Simulation summary

Formula & Space group & System & Method & Remark & Result \\
\hline
Al4ZnNi & I422 & (100) face, 12.1 Å slab & DFT-LDA & doubtful: it includes the strain energy of another functional's geometry & surface formation energy 1.36 J/m² \\
Ga6AsP3Sb2 & P1 & - & DFT (PBEsol) & - & average electron effective mass 0.05 m_0 \\
Mg4Cs8SbAs3I4 & P1 & - & AM05 & doubtful: it includes the strain energy of another functional's geometry & ΔEf -0.97 eV atom⁻¹ \\
CaKCO3F & P-6m2 & (11-20) face, 12.9 Å slab & HSE06@PBE & - & VBM depth below vacuum 7.11 eV \\
PtMnSb & F-43m & (110) face, 8.8 Å slab & DFT-LDA & - & density of states within about 0.2 eV of the Fermi energy 0.307 states/eV per atom; spin polarization near the Fermi level 71.84 %; largest local spin magnetic moment μ_spin 3.949 Bohr magnetons \\
TiCdCl6 & - & hafnium on the titanium site in a sheet, on 1 of 4 sublattice sites & DFT-LDA & - & VBM depth below vacuum 7.98 eV \\
Cr2PAs & Pmn2_1 & (100) face, 7.8 Å slab & PET-OMat-S (machine-learned potential) & - & surface formation energy 1.65 J/m² \\
NbTa & Cmmm & (010) face, 9.3 Å slab & DFT (PBEsol) & - & density of states within about 0.2 eV of the Fermi energy 1.239 states/eV per atom \\